{"formula": "MnFe3Pd5", "sg": "C2", "xc": "r2SCAN", "E_form [eV per atom]": -0.15}
{"formula": "TaCuCs₂Se₄", "sg": "P2/c, monoclinic", "xc": "r²SCAN+rVV10", "elongation ratio of the Wulff shape": 2.14, "degree of flatness of the equilibrium particle shape": 1.32, "fraction of the Wulff shape covered by the predominant {hkl} family [%]": 42, "area-averaged γ of the equilibrium crystal shape (ECS) [J/m^2]": 0.27, "formation energy of a 5 nm nanoparticle [eV per atom]": -1.077, "sphericity of the Wulff shape": 0.82}